{"formula": "Sc4ZrN5", "sg": "I4/m", "xc": "DFT (r2SCAN)", "mass per unit volume [g/cm^3]": 4.93, "cohesive energy of the solid [eV per atom]": 6.75, "Fermi-level density of states [per eV per atom]": 0.146}
{"formula": "Pt6Cu5As", "sg": "C2/m", "xc": "DFT (r2SCAN)", "mass per unit volume [g/cm^3]": 15.47, "E_hull (compound itself excluded from the hull) [meV/atom]": 93, "cohesive energy of the solid [eV per atom]": 4.84, "Fermi-level density of states [per eV per atom]": 0.51}
{"formula": "LaMgRu", "sg": "C2/m", "xc": "DFT (r2SCAN)", "mass per unit volume [g/cm^3]": 6.18, "E_hull (compound itself excluded from the hull) [meV/atom]": 41, "cohesive energy of the solid [eV per atom]": 4.18, "Fermi-level density of states [per eV per atom]": 0.66}
{"formula": "Ba7VW8O32", "sg": "P1", "xc": "B3LYP", "mass per unit volume [g/cm^3]": 6.05, "E_hull (compound itself excluded from the hull) [meV/atom]": 37}
{"formula": "bismuthinite (bismuth trisulfide)", "sg": "Pnma", "xc": "r2SCAN+rVV10", "mass per unit volume [g/cm^3]": 6.81, "E_hull (compound itself excluded from the hull) [meV/atom]": -83, "cohesive energy of the solid [eV per atom]": 3.32, "expt.": "density 6.8081 g/cm³ (bismuthinite, stibnite type, 299 K, X-ray diffraction), cohesive energy 1393.7 kJ/mol (298 K, standard enthalpy of atomisation)"}
{"formula": "Ag3In2", "sg": "P-3m1", "xc": "DFT (r2SCAN)", "mass per unit volume [g/cm^3]": 8.71, "E_hull (compound itself excluded from the hull) [meV/atom]": 24, "cohesive energy of the solid [eV per atom]": 2.72, "Fermi-level density of states [per eV per atom]": 0.25}
{"formula": "Mn3FeAl4", "sg": "I4/mmm", "xc": "DFT (r2SCAN)", "mass per unit volume [g/cm^3]": 5.00, "E_hull (compound itself excluded from the hull) [meV/atom]": 2, "cohesive energy of the solid [eV per atom]": 3.90, "Fermi-level density of states [per eV per atom]": 0.59}
{"formula": "Ho2In", "sg": "P63/mmc", "xc": "DFT (r2SCAN)", "mass per unit volume [g/cm^3]": 8.98, "E_hull (compound itself excluded from the hull) [meV/atom]": -8, "Fermi-level density of states [per eV per atom]": 0.91}
{"formula": "CoNiPt2", "sg": "P4/mmm", "xc": "DFT (r2SCAN)", "mass per unit volume [g/cm^3]": 15.95, "E_hull (compound itself excluded from the hull) [meV/atom]": 7, "cohesive energy of the solid [eV per atom]": 5.32, "Fermi-level density of states [per eV per atom]": 0.99}
{"formula": "HfNb3C4", "sg": "Cmmm", "xc": "DFT (r2SCAN)", "mass per unit volume [g/cm^3]": 9.10, "E_hull (compound itself excluded from the hull) [meV/atom]": 3, "cohesive energy of the solid [eV per atom]": 7.77, "Fermi-level density of states [per eV per atom]": 0.36}
{"formula": "Al2IrO6", "sg": "P321", "xc": "DFT (r2SCAN)", "mass per unit volume [g/cm^3]": 6.70, "E_hull (compound itself excluded from the hull) [meV/atom]": 84, "cohesive energy of the solid [eV per atom]": 5.56}
{"formula": "RbNdSe2", "sg": "R-3m", "xc": "r2SCAN+rVV10", "mass per unit volume [g/cm^3]": 5.00, "E_hull (compound itself excluded from the hull) [meV/atom]": -157}
{"formula": "Mg2BiN", "sg": "Cmcm", "xc": "DFT (r2SCAN)", "mass per unit volume [g/cm^3]": 5.96, "E_hull (compound itself excluded from the hull) [meV/atom]": 102, "cohesive energy of the solid [eV per atom]": 3.17, "Fermi-level density of states [per eV per atom]": 0.23}
{"formula": "Y4Pd3Si", "sg": "Pmm2", "xc": "r2SCAN+rVV10", "mass per unit volume [g/cm^3]": 6.56, "E_hull (compound itself excluded from the hull) [meV/atom]": 24, "cohesive energy of the solid [eV per atom]": 5.33, "Fermi-level density of states [per eV per atom]": 0.67}
{"formula": "La3AlSe6", "sg": "Cmc21", "xc": "DFT (r2SCAN)", "mass per unit volume [g/cm^3]": 5.15, "E_hull (compound itself excluded from the hull) [meV/atom]": 6, "cohesive energy of the solid [eV per atom]": 5.09}
{"formula": "Nb7Pt", "sg": "P4/mmm", "xc": "DFT (r2SCAN)", "mass per unit volume [g/cm^3]": 9.96, "E_hull (compound itself excluded from the hull) [meV/atom]": 16, "cohesive energy of the solid [eV per atom]": 6.55, "Fermi-level density of states [per eV per atom]": 0.65}
{"formula": "TbMgGa3", "sg": "I-4m2", "xc": "DFT (r2SCAN)", "mass per unit volume [g/cm^3]": 6.62, "E_hull (compound itself excluded from the hull) [meV/atom]": 63, "Fermi-level density of states [per eV per atom]": 0.47}
{"formula": "bismuth iridate pyrochlore", "xc": "DFT (r2SCAN)", "mass per unit volume [g/cm^3]": 11.00, "E_hull (compound itself excluded from the hull) [meV/atom]": -10, "cohesive energy of the solid [eV per atom]": 4.60, "Fermi-level density of states [per eV per atom]": 0.37}
{"formula": "BaLaPd2Sb2", "sg": "P-3m1", "xc": "DFT (r2SCAN)", "mass per unit volume [g/cm^3]": 7.26, "E_hull (compound itself excluded from the hull) [meV/atom]": -21, "cohesive energy of the solid [eV per atom]": 4.38, "Fermi-level density of states [per eV per atom]": 0.27}
{"formula": "Fe3Pd13", "sg": "P4/mmm", "xc": "DFT (r2SCAN)", "mass per unit volume [g/cm^3]": 11.07, "E_hull (compound itself excluded from the hull) [meV/atom]": 14, "cohesive energy of the solid [eV per atom]": 4.33, "Fermi-level density of states [per eV per atom]": 0.75}
{"formula": "NaAu4Cd2", "sg": "I4/mmm", "xc": "DFT (r2SCAN)", "mass per unit volume [g/cm^3]": 12.31, "E_hull (compound itself excluded from the hull) [meV/atom]": 12, "cohesive energy of the solid [eV per atom]": 2.69, "Fermi-level density of states [per eV per atom]": 0.20}
{"formula": "HoNbB4", "sg": "P6/mmm", "xc": "DFT (r2SCAN)", "mass per unit volume [g/cm^3]": 8.09, "E_hull (compound itself excluded from the hull) [meV/atom]": -91, "Fermi-level density of states [per eV per atom]": 0.16}
{"formula": "Ba5Ga4Se10", "sg": "C2", "xc": "DFT (r2SCAN)", "mass per unit volume [g/cm^3]": 5.05, "E_hull (compound itself excluded from the hull) [meV/atom]": 42, "cohesive energy of the solid [eV per atom]": 4.05}
{"formula": "SrTe2", "sg": "I4/mcm", "xc": "r2SCAN+rVV10", "mass per unit volume [g/cm^3]": 5.51, "E_hull (compound itself excluded from the hull) [meV/atom]": 13, "cohesive energy of the solid [eV per atom]": 3.66}
{"formula": "MgGeAs2", "sg": "I-42d", "xc": "DFT (r2SCAN)", "mass per unit volume [g/cm^3]": 4.16, "E_hull (compound itself excluded from the hull) [meV/atom]": 8, "cohesive energy of the solid [eV per atom]": 3.19}
{"formula": "Hf5BN4", "sg": "I4/m", "xc": "DFT (PBEsol)", "mass per unit volume [g/cm^3]": 13.47, "E_hull (compound itself excluded from the hull) [meV/atom]": 14, "Fermi-level density of states [per eV per atom]": 0.24}
{"formula": "Ti3SnO7", "sg": "P21/m", "xc": "DFT (r2SCAN)", "mass per unit volume [g/cm^3]": 4.71, "E_hull (compound itself excluded from the hull) [meV/atom]": 36, "cohesive energy of the solid [eV per atom]": 6.32}
{"formula": "kappa-phase Zr9Re4B", "xc": "DFT (r2SCAN)", "mass per unit volume [g/cm^3]": 9.67, "E_hull (compound itself excluded from the hull) [meV/atom]": 12, "cohesive energy of the solid [eV per atom]": 6.56, "Fermi-level density of states [per eV per atom]": 0.67}
{"formula": "ilmenite-type sodium bismuthate(V)", "xc": "DFT (r2SCAN)", "mass per unit volume [g/cm^3]": 6.49, "cohesive energy of the solid [eV per atom]": 3.65, "expt.": "density 6.5 g/cm³ (given as relative density)"}
{"formula": "Zn15FeHf16O48", "sg": "P1", "xc": "DFT (r2SCAN)", "mass per unit volume [g/cm^3]": 8.24, "E_hull (compound itself excluded from the hull) [meV/atom]": 72, "cohesive energy of the solid [eV per atom]": 6.17}
{"formula": "Hf3Te", "sg": "I-4", "xc": "DFT (r2SCAN)", "mass per unit volume [g/cm^3]": 12.51, "E_hull (compound itself excluded from the hull) [meV/atom]": 41, "cohesive energy of the solid [eV per atom]": 5.73, "Fermi-level density of states [per eV per atom]": 0.58}
{"formula": "Y2Fe5Ni3B2", "sg": "P6mm", "xc": "DFT (r2SCAN)", "mass per unit volume [g/cm^3]": 7.03, "E_hull (compound itself excluded from the hull) [meV/atom]": 21, "cohesive energy of the solid [eV per atom]": 5.11, "Fermi-level density of states [per eV per atom]": 0.39}